First-principles data

Within r2SCAN+rVV10, the reaction EtOH → OEt* + H* (by O-H scission, opening one of the surface's Si-O bonds; EtOH = ethanol) on methylated amorphous SiO2 (a model of SiOCH), with 2.8 Si-CH3 and 1.4 OH per nm² (1.45 nm² cell) (remark: one patch of a glass that a learned potential made; the slab may have a lower form) is found to have a length of the new H-O bond in the product of 0.97 Å and a length of the new O-Si bond in the product of 1.61 Å.

The reaction O-H* + MoO2Cl2 → O-MoOCl2(OH)* on a-HfO₂ slab with 6.7 surface OH per nm² (1.19 nm² cell) was studied in r2SCAN+rVV10 (remark: one patch of a glass that a learned potential made), where its length of the new H-O bond in the product equals 0.96 Å and its length of the new Mo-O bond in the product equals 1.81 Å.

Within r2SCAN+rVV10, the reaction C3H9Si* + H2 → C3H10Si + H* at a full inhibitor layer of hexamethyldisilazane (bound by SiMe3(NHSiMe3) + H* → SiC3H9* + SiC3H11N; 2.7 per nm²) on amorphous Al2O3 with 7.2 OH per nm² (1.11 nm² cell) (remark: one patch of a glass that a learned potential made; the slab has a lower form) is found to have a length of the new H-O bond in the product of 0.96 Å.